WC (space group P6̄m2), V_W–N complex, N with 5 W and 1 C neighbors, host C shifted to off-lattice positions
functional: r2SCAN+rVV10 on rescaled r2SCAN geometries
remark: not checked against measurements
interstitial N–vacancy binding energy without zero-point correction (positive = attractive): 4.57 eV
N–vacancy binding energy (relative to interstitial N, positive for attraction, with r2SCAN ZPE correction): 4.63 eV